Simulation summary

detailed balance with unit sticking on rev-vdW-DF2 run on MoOBr₄–MoSi₂(110) adsorption system (tetragonal substrate, molybdenum/silicon surface termination) (remark: this method missed its lab check on binding energies) finished: log10(k_des/s⁻¹) at 200 °C = -40.6, log10(k_des/s⁻¹) at 300 °C = -30.5, log10(k_des/s⁻¹) at 400 °C = -23.3
detailed balance with unit sticking on r²SCAN+rVV10//rev-vdW-DF2 run on C₆H₆ adsorbate on Mo(111) (remark: the same calculation in rev-vdW-DF2 missed its lab check on binding energies) finished: log10(k_des/s⁻¹) at 200 °C = -8.1, log10(k_des/s⁻¹) at 300 °C = -3.8, log10(k_des/s⁻¹) at 400 °C = -0.8
detailed balance with unit sticking on rev-vdW-DF2 run on AlHF₂ adsorbate on Ru(0001) (remark: this method missed its lab check on binding energies) finished: log10(k_des/s⁻¹) at 200 °C = -8.3, log10(k_des/s⁻¹) at 300 °C = -4.0, log10(k_des/s⁻¹) at 400 °C = -1.0